Compound  Space group  Case  Functional  Remark  Result
hydroxylated α-cristobalite SiO2(101) (single silanols, 4.9 OH/nm²)  -  Al atom (bonded to 3 I, and to O of the surface) of intact adsorbed AlI3, surface coverage 0.61 nm⁻²  r2SCAN ΔSCF on r2SCAN+rVV10 geometries  not checked against measurements  ΔEB(Al 2p3/2) relative to Al bound to 3 I in AlI3(g) -0.79 eV; initial-state component of the Al 2p3/2 binding energy shift with respect to Al coordinated by 3 I atoms in gaseous AlI3 -0.33 eV; final-state component ΔE_final of the Al 2p3/2 shift from Al bonded to 3 I in AlI3 gas -0.46 eV
interstitial Ir in organosilicate glass (SiCOH) with CH2 making up a quarter of the inter-silicon bridges  -  q = +1, ensemble mean over amorphous models, lowest-energy site in each  DFT-r2SCAN  the glass is a bond-switching model  QTAIM charge of Ir -0.57 e; spin moment of the whole cell (N↑ − N↓) 0.0 Bohr magnetons
CSi  F-43m  stretched along [100] with all other stress components relaxed to a constant 2 GPa hydrostatic tension, stress and strain in excess of their hydrostatic values  RPBE  -  true stress at 1% tensile strain 3.19 GPa; true stress at 2.5% tensile strain 8.10 GPa; true stress at 5% tensile strain 16.6 GPa; true stress at 7.5% tensile strain 25.2 GPa; true stress at 10% tensile strain 33.8 GPa; true stress at 12.5% tensile strain 42.1 GPa
Rh  Fm-3m  Ru-O pair (Ru on Rh's site and interstitial O), 108-site supercell, 3.19 Å apart, sharing 2 host neighbours, O beside 4 Rh  DFT-r2SCAN  -  relaxation volume change ΔV_rel on pairing 0.0 Å³; largest shift in position of any host atom 0.27 Å; q_Bader(Ru) 0.22 e; minimum Ru-Rh distance 2.66 Å; off-center displacement of Ru 0.03 Å; q_Bader(O) -0.85 e
monoclinic HfO2  P2_1/c  defect pair of a tantalum-on-hafnium substitution and a carbon-on-oxygen substitution, charge -2, spin 1/2, on the O site with 4 Hf at a mean 2.20 Å, about C1 symmetry, nucleus: C with 1 Ta at 2.03 Å and 3 Hf at 2.14 to 2.19 Å, part of the defect, 2.03 Å from the atom with the most spin  r2SCAN on HSE06 geometries  -  net unpaired spin inside the atomic Voronoi polyhedron 0.012 electrons
amorphous SnO2 network  -  one Ne atom, at one cell's bottleneck, in a ring of 5 Sn and 5 O atoms, centred 1.67 Å from the nearest atom of the undisturbed glass, closest contact Ne to O 2.22 Å  r2SCAN+rVV10  not checked against measurements; a learned potential made the glass  activation energy for permeation, from the gas phase to the top of the easiest path through the glass 1.77 eV; migration energy Em (deepest site to the peak of the lowest-barrier path across the glass) 1.62 eV; ΔE_ZPE for the barrier to permeation 0.04 eV
In-Ga-Zn oxide (amorphous, 5:1:6 metal atomic ratio)  -  Zn atom (with a share of the trapped electrons; neighbours O at 1.99, 2.06 and 2.17 Å; nearest metal Zn at 2.43 Å; 1.6 Å from the defect) at an O vacancy with one H 2.4 Å away (charge -1; as H on metal; the missing O was bonded to 1 In and 2 Zn; the metals nearest to the vacant site are Zn at 1.5 Å, Zn at 1.6 Å, In at 2.4 Å, Zn at 2.8 Å and Zn at 2.9 Å)  DFT-r2SCAN  a learned potential made the glass; it may ionize in a larger cell; metals trap two of the electrons, and in HSE06 such forms are almost never as stable as charge +1  ns(defect) − ns(no defect) within the same atom's sphere 0.08
clean GaAs(110)  -  surface As atom (bonded to 3 Ga, and to Ti of the adsorbate; 0.2 Å below the adsorbate-free surface's top heavy atom) beside the adsorbed product of the step Ti(NMe2)4 → Ti(NMe2)3* + NMe2*, surface coverage 0.74 nm⁻²  r2SCAN+rVV10  the product may have lower forms  shortest As-Ga bond distance 2.40 Å; longest As-Ga bond distance 2.57 Å; As(surface)-Ti(adsorbate) bond distance 2.58 Å
zinc blende GaN with Be on 16.7% of the cation sites and Si on 16.7% of the cation sites  -  stress-free, one quasi-random Ga32Be8Si8N48 cell  DFT (LDA)  not checked against measurements  E − Ewz -19.4 meV per formula unit
a-GaZnO (Ga:Zn = 1:2)  -  O atom (of a hydroxyl; neighbours Zn at 2.00 Å (which has 4 O), Zn at 2.03 Å (3 O), Zn at 2.05 Å (4 O); H at 0.998 Å; 1.0 Å from the defect) at interstitial H (charge -1; as a hydroxyl; nearest metals Zn at 2.4 Å, Zn at 2.4 Å, Zn at 2.4 Å, Zn at 2.7 Å and Ga at 2.9 Å)  HSE06 ΔSCF on r2SCAN geometries  a learned potential made the glass; it may ionize in a larger cell; metals trap two of the electrons, and in HSE06 such forms are almost never as stable as charge +1; includes a lasting rearrangement of the glass; without the cell's charged background, about 0.2 eV higher per unit of positive charge  O 1s chemical shift in binding energy, referenced to the average of all O sites in the defect-free film 0.86 eV
Ga DB (As_3 back-bonds) with added Cl near the Al2O3/In0.5Ga0.5As(110) interface  -  1.1 Å inside In0.5Ga0.5As from interface 1, the top In0.5Ga0.5As (110) surface capped by Al2O3  DFT-r2SCAN  one site in one model; the site was built around H, so may be tight; a lower structure may be missing; the passivant also bonds to other atoms; not checked against measurements  energy change upon passivation, with atoms supplied by or released as Cl2 molecules and the Fermi energy at the center of the In0.5Ga0.5As bandgap (negative when exothermic) -1.90 eV; passivation reaction energy (negative if exothermic) from HCl, releasing 1/2 H2, Fermi level at mid-gap of In0.5Ga0.5As -0.94 eV
hexagonal La2O3  P-3m1  interstitial O, net spin 1 μB at charge -1 and 0 μB at charge -2  DFT-r2SCAN  one charge is never the lowest (negative U); such values missed their lab check  effective phonon energy ħΩ in charge state -1, along the -1/-2 configuration coordinate 21 meV; Franck–Condon shift dFC in charge state -2, from the geometry of charge state -1 1.19 eV; mean number of phonons emitted (Huang–Rhys factor) on relaxing in charge state -2 from the charge -1 geometry 43; effective phonon energy ħΩ in charge state -2, along the -1/-2 configuration coordinate 23 meV; emission linewidth at 0 K for electron capture by the -1 charge state 0.48 eV
wet HF + H3O⁺ etching of the Si–O bond in SiF2–O of the cyclic strained-SiO2 model SiF2O(SiH2O), aqueous  -  associative mechanism, 3 additional explicit waters, preformed etchant complex at 1 mol/L  DLPNO-CCSD(T)/CBS//B3LYP-D4 plus ωB97M-V/SMD solvation  this method missed its lab check  ΔG(separated reactants → reactant complex) at 25 °C 33.0 kJ/mol; G_rel of the intermediate (adduct, 25 °C, separated reactants as reference) -32.7 kJ/mol; free energy of the product complex with respect to the isolated reactants at 25 °C -108.6 kJ/mol
a-InGaO (In:Ga = 3:1)  -  O atom (bonded to 3 In and 1 Ga; 2.75 Å from the defect) at an O vacancy with one H 3.6 Å away (charge -1; as H on metal; the missing O was bonded to 3 In and 1 Ga; the metals nearest to the vacant site are Ga at 1.3 Å, In at 1.7 Å, In at 2.6 Å, In at 2.6 Å and In at 3.7 Å)  DFT-r2SCAN  not checked against measurements; a learned potential made the glass; metals trap two of the electrons, and in HSE06 such forms are almost never as stable as charge +1; without the cell's charged background, about 0.2 eV higher per unit of positive charge; with the core hole its sign may differ  initial-state O 1s core-level shift (CLS) from the mean O binding energy in the defect-free film 0.00 eV; initial-state contribution to the O 1s binding energy shift, referenced to the same atom with no defect present -0.02 eV
In-Ga-Zn oxide (amorphous, 4:1:1 metal atomic ratio)  -  12 O atoms (those within 4 Å of the defect) at an O vacancy (charge 0; the missing O was bonded to 3 In and 1 Zn; nearest metals In at 1.9 Å, In at 2.2 Å, Zn at 2.5 Å, In at 2.6 Å and Ga at 3.2 Å)  DFT-r2SCAN  not checked against measurements; a learned potential made the glass  mean initial-state ΔEB(O 1s) relative to the same atoms with no defect 0.04 eV
S segregated to the coincidence interface between Ru(0001) and TiN(001)  -  one solute atom per 1.01 nm², with TiN strained 3.1% and -0.2% to fit a 16:11 surface-cell match at 4.3° rotation  DFT-r2SCAN  not checked against measurements; an idealized interface, with no sites tried inside the TiN  ΔE_seg (free surface) for a solute moving from a bulk Ru substitutional site onto the Ru fracture surface, negative if bound -4.84 eV